According to r²SCAN+rVV10, one W atom on free-standing monolayer 1H-WSe2 with O in place of one Se of the upper face (where it lands from above) has a Bader charge of W of 0.84 e, a Hirshfeld-partitioned spin magnetization on W of 0.00 μB, a total magnetisation of 0 μB, a shortest W-O distance of 2.06 angstrom, a shortest W-Se distance of 2.42 angstrom and a nearest-neighbor W-W distance of 2.65 angstrom.

At the LAK on r²SCAN geometries level, a Ga atom (bonded to 5 O at 1.81 to 2.13 Å) in amorphous In-Ga-Zn oxide (In:Ga:Zn = 2:1:2) (defect-free, quenched sample 2) (remark: such values missed their lab check; a learned potential made the glass) shows a nuclear quadrupole coupling constant C_Q of ⁷¹Ga of 24.3 MHz.